Within rev-vdW-DF2//r2SCAN+rVV10, the reaction Hf(NEtMe)4 → HfC12H32N4(H)* (in which the surface's O-H bond parts, with what it took from the surface in brackets; Hf(NEtMe)4 = tetrakis(ethylmethylamido)hafnium) at a full inhibitor layer of (dimethylamino)trimethylsilane (bound by SiMe3(NMe2) + H* → SiC3H9* + C2H7N; 2.5 per nm²), less one molecule per cell, on amorphous HfO2 with 6.7 OH per nm² (1.19 nm² cell) (remark: not checked against measurements; a product has no bond to the surface, and might desorb; one patch of a glass that a learned potential made) is found to have a reaction energy from the separated reactants to the adsorbed products of -0.84 eV.
the reaction CH3CH(CH3)CH3* → CH3C(CH3)CH3* + H* on Al-terminated RuAl(100) was studied in r2SCAN+rVV10//rev-vdW-DF2 (remark: not checked against measurements), where its reaction energy at infinite separation of the adsorbed species equals 0.38 eV.
Within r2SCAN+rVV10//rev-vdW-DF2, the reaction CCCCC* → CCCC* + C* on Si-terminated PtSi(011) (axes b < a < c) (remark: not checked against measurements) is found to have a reaction energy at infinite separation of the adsorbed species of 0.95 eV.
The reaction C11H19O2* + H2 → Hthd + H* at a full inhibitor layer of 2,2,6,6-tetramethyl-3,5-heptanedione (enol) (bound by Hthd + NH2* → C11H19O2* + NH3; 1.7 per nm²) on a-Si3N4 with 4.3 NH2/nm² and 4.3 NH/nm² (supercell area of 1.16 nm²) was studied in rev-vdW-DF2//r2SCAN+rVV10 (remark: r2SCAN+rVV10 missed its lab check on layers' densities and losses; its edge-sharing tetrahedra may be unusually reactive; one patch of a glass that a learned potential made; the slab has a lower form), where its reaction energy from the separated reactants to the adsorbed products equals 0.28 eV, its reaction energy to the fully separated products, referenced to the separated reactants equals 0.99 eV and its by-product desorption energy equals 0.72 eV.
Within rev-vdW-DF2, Ru–acac bond cleavage in Ru(acac)2 adsorbed on Ru(10-11) yielding surface-bound Ru(acac) and acac fragments (acac: acetylacetonate) (remark: this method puts whole depositions too far uphill; close to its periodic image, so may depend on the cell's size) is found to have a reaction energy at infinite separation of the adsorbed species of -0.66 eV.
breakdown of CH3NH already adsorbed on nickel (111) into CH3* and NH* was studied in RPBE//rev-vdW-DF2 (remark: not checked against measurements), where its reaction energy at infinite separation of the adsorbed species equals -0.18 eV.
The reaction GeH4(g) + H* → GeH3* + H2(g) (exchange with a surface group; the molecule's Ge atom gives one of its own H atoms to the leaving group, and takes the surface's) at a surface Si atom on H-covered Si0.75Ge0.25(001)-2×1, coherently strained to Si (−1.0% in-plane strain) (surface supercell of 2.36 nm²) was studied in HSE06-D3(BJ)//r2SCAN+rVV10 (remark: not checked against measurements; one random arrangement of the alloy; other bonds change too), where its reaction energy with both reactants and products at infinite separation equals -0.41 eV, its reaction energy from separated reactants to adsorbed products, before desorption equals -0.47 eV and its product desorption energy equals 0.06 eV.
The reaction RuCpEt(CO)2 → Ru(C5H5)Et(CO)* + CO* (RuCpEt(CO)2 = dicarbonyl(cyclopentadienyl)(ethyl)ruthenium) on bare Cu(111) (0.88 nm² cell) was studied in rev-vdW-DF2//r2SCAN+rVV10 (remark: not checked against measurements), where its reaction energy from the separated reactants to the adsorbed products equals -0.56 eV.
Within r2SCAN+rVV10//rev-vdW-DF2, the dissociation step H2(a) → 2 H(a) over Mo(321) with an adlayer of 5.4 SiCl per nm² (A = 1.11 nm²) (remark: not checked against measurements; an adsorbed state may be short-lived; it may split as it lands; the layer is metastable) is found to have a reaction energy at infinite separation of the adsorbed species of -1.00 eV.
the reaction AlCpI2* → AlCpI* + I* on Al-terminated Al3Ti(110) was studied in RPBE//rev-vdW-DF2 (remark: this method puts whole depositions too far uphill), where its reaction energy at infinite separation of the adsorbed species equals -0.12 eV.
Within ωB97M-V//r2SCAN+rVV10, the etch step *OH + *OH → *O + H2O(g) (H2O forming from OH and a neighbouring OH; once the site has reacted with 2 HF) on bare anatase TiO2(101) (cell area 1.16 nm²) (remark: not checked against measurements; the initial surface may have a lower form) is found to have an E_rxn to the isolated products of 1.17 eV and a ΔE to the adsorbed final state, prior to desorption of 0.40 eV.
the reaction Ta(N(CH3)2)2(NH2)* → Ta(HN(CH3)2)(N(CH3)2)(NH)* on N-terminated ε-TaN(10-11) was studied in r2SCAN+rVV10//rev-vdW-DF2 (remark: this method puts whole depositions too far uphill), where its reaction energy at infinite separation of the adsorbed species equals -0.21 eV.